DFT results

compound, space group, case, functional, remark, result
(100) intermetallic TiNi3Al4 surface, "I4/mmm, #139", film 9.7 angstroms in thickness, PBEsol, -, density of electronic states g(E) within roughly 0.2 eV on either side of the Fermi level 0.838 states/eV per atom; DOS spin polarization near EF -0.53 %; largest on-site spin moment 0.269 Bohr magnetons
(101) intermetallic Ba8Ca surface, "I4/mmm, #139", film 11.2 angstroms in thickness, r²SCAN+SOC, -, density of electronic states g(E) within roughly 0.2 eV on either side of the Fermi level 1.815 states/eV per atom
RuCoGa2, Fm-3m, "(110) surface, 4.1 Å film", HSE12s, -, density of electronic states g(E) within roughly 0.2 eV on either side of the Fermi level 0.278 states/eV per atom; DOS spin polarization near EF 8.56 %; largest on-site spin moment 2.077 Bohr magnetons
(10-10) C14 Nb2Ni3Si surface, -, film 12.5 angstroms in thickness, vdW-DF3-opt2, -, density of electronic states g(E) within roughly 0.2 eV on either side of the Fermi level 1.393 states/eV per atom
Nb4AuSiC2, "P-6m2, #187", -, PBEsol, -, density of electronic states g(E) within roughly 0.2 eV on either side of the Fermi level 0.544 states/eV per atom; G_Hill 86.85 GPa; Young's modulus (Voigt–Reuss–Hill average) 229.8 GPa; second-order elastic constant C11 312.5 GPa; second-order elastic constant C12 143.9 GPa; second-order elastic constant C13 182.0 GPa
(11-20) Au2SbTe surface, "R-3m, #166", film 6.1 angstroms in thickness, HSE06, -, density of electronic states g(E) within roughly 0.2 eV on either side of the Fermi level 0.373 states/eV per atom
titanium rhodium sulfide (Ti2RhS4), "C2/m, #12", -, r2SCAN, -, density of electronic states g(E) within roughly 0.2 eV on either side of the Fermi level 0.516 states/eV per atom
(11-20) intermetallic RuNi2Cu2 surface, "R-3m, #166", film 6.4 angstroms in thickness, r2SCAN, -, density of electronic states g(E) within roughly 0.2 eV on either side of the Fermi level 0.846 states/eV per atom; DOS spin polarization near EF -24.99 %; largest on-site spin moment 0.708 Bohr magnetons
Ca4S3, R-3m, "(10-11) surface, 6.8 Å film", N12, doubtful, density of electronic states g(E) within roughly 0.2 eV on either side of the Fermi level 0.432 states/eV per atom
neptunium iron silicide (NpFe2Si2), "I4/mmm, #139", "(100)-oriented surface, film 3.9 angstroms in thickness", PBEsol, -, density of electronic states g(E) within roughly 0.2 eV on either side of the Fermi level 1.130 states/eV per atom; DOS spin polarization near EF 62.05 %
Fe4Co3PtNi2, Amm2, "(010) surface, 7.2 Å film", HSE06, -, density of electronic states g(E) within roughly 0.2 eV on either side of the Fermi level 0.251 states/eV per atom; DOS spin polarization near EF -28.84 %; largest on-site spin moment 3.434 Bohr magnetons
(010) intermetallic Ca2AgCu2 surface, "C2/c, #15", film 11.1 angstroms in thickness, r2SCAN, -, density of electronic states g(E) within roughly 0.2 eV on either side of the Fermi level 0.493 states/eV per atom
zirconium zinc nitride (Zr2ZnN), "R-3m, #166", "(11-20)-oriented surface, film 9.8 angstroms in thickness", HSE06, -, density of electronic states g(E) within roughly 0.2 eV on either side of the Fermi level 0.395 states/eV per atom
(010) intermetallic Ti2Pt3 surface, "Cmcm, #63", film 4.7 angstroms in thickness, PBEsol, -, density of electronic states g(E) within roughly 0.2 eV on either side of the Fermi level 0.933 states/eV per atom
(100) intermetallic CaAl4 surface, "I4/mmm, #139", film 8.6 angstroms in thickness, HSE06, doubtful, density of electronic states g(E) within roughly 0.2 eV on either side of the Fermi level 0.319 states/eV per atom
ordered SrMg0.5Zn0.5, -, "(110) film, ≈14-Å-thick layer with the outermost Zn substituted by Cd, indices in the ordered crystal's lattice basis", r2SCAN, -, density of electronic states g(E) within roughly 0.2 eV on either side of the Fermi level 0.823 states/eV per atom
barium lanthanum oxide (BaLa2O2), "I4/mmm, #139", -, AM05, -, density of electronic states g(E) within roughly 0.2 eV on either side of the Fermi level 0.894 states/eV per atom
platinum palladium silver boride (PtPdAgB), "R3m, #160", "(11-20)-oriented surface, film 7.7 angstroms in thickness", BLYP, -, density of electronic states g(E) within roughly 0.2 eV on either side of the Fermi level 0.313 states/eV per atom
(11-20) intermetallic Ni2AgCuIn2 surface, "P3m1, #156", film 6.5 angstroms in thickness, LDA, -, density of electronic states g(E) within roughly 0.2 eV on either side of the Fermi level 0.583 states/eV per atom
FePd3, I4/mmm, "(100) surface, 7.7 Å film", WC, -, density of electronic states g(E) within roughly 0.2 eV on either side of the Fermi level 0.848 states/eV per atom; DOS spin polarization near EF -51.05 %; largest on-site spin moment 3.329 Bohr magnetons
intermetallic Co2NiCu3, "P3m1, #156", -, vdW-DF-cx, -, density of electronic states g(E) within roughly 0.2 eV on either side of the Fermi level 0.937 states/eV per atom; DOS spin polarization near EF -62.93 %; largest on-site spin moment 1.568 Bohr magnetons
ZrTi6Ge4, R-3m, "(0001) surface, 14.0 Å film", HSE06, -, density of electronic states g(E) within roughly 0.2 eV on either side of the Fermi level 0.730 states/eV per atom
iridium aluminum boride (Ir6Al2B), "Fm-3m, #225", "(111)-oriented surface, film 18.1 angstroms in thickness", HSE06, -, density of electronic states g(E) within roughly 0.2 eV on either side of the Fermi level 0.385 states/eV per atom
radium chromium sulfide (RaCrS2), -, "(001) film, ≈9-Å-thick layer with the outermost S substituted by O, indices in the ordered crystal's lattice basis", PBEsol, -, density of electronic states g(E) within roughly 0.2 eV on either side of the Fermi level 0.501 states/eV per atom; DOS spin polarization near EF 37.88 %
CaY2Ru, -, "(110) film, about 10 Å thick (on the ordered crystal's own axes)", PBEsol, -, density of electronic states g(E) within roughly 0.2 eV on either side of the Fermi level 0.975 states/eV per atom
Ge9C, "Cm, #8", -, r2SCAN, -, density of electronic states g(E) within roughly 0.2 eV on either side of the Fermi level 0.044 states/eV per atom
intermetallic Ba4Au3, "P-1, #2", -, PBEsol, doubtful: it relaxed to a cell whose proportions differ from the given one's by over 8%, "density of electronic states g(E) within roughly 0.2 eV on either side of the Fermi level 0.628 states/eV per atom; G_Hill 8.57 GPa; Young's modulus (Voigt–Reuss–Hill average) 22.69 GPa; Voigt-Reuss-Hill Poisson ratio ν_VRH 0.324; longitudinal sound speed in the polycrystalline material 2.200 km/s; speed of sound (shear waves, polycrystal) 1.123 km/s"
(100) D022 vanadium trialuminide surface, -, film 5.6 angstroms in thickness, r2SCAN, -, density of electronic states g(E) within roughly 0.2 eV on either side of the Fermi level 0.526 states/eV per atom; DOS spin polarization near EF -30.18 %; largest on-site spin moment 1.661 Bohr magnetons
Rb2TcCl2I4, "C2/m, #12", -, LDA, -, density of electronic states g(E) within roughly 0.2 eV on either side of the Fermi level 1.367 states/eV per atom
(110) intermetallic CrIrGa2 surface, "Fm-3m, #225", film 8.5 angstroms in thickness, LDA, -, density of electronic states g(E) within roughly 0.2 eV on either side of the Fermi level 0.451 states/eV per atom; DOS spin polarization near EF 4.23 %; largest on-site spin moment 3.130 Bohr magnetons
W4Ir5Zn, P4/mmm, "(101) surface, 11.0 Å film", r²SCAN+SOC, -, density of electronic states g(E) within roughly 0.2 eV on either side of the Fermi level 0.724 states/eV per atom
hafnium tantalum carbide (HfTaC2), "P4/nmm, #129", "(100)-oriented surface, film 9.6 angstroms in thickness", HSE12s, -, density of electronic states g(E) within roughly 0.2 eV on either side of the Fermi level 0.308 states/eV per atom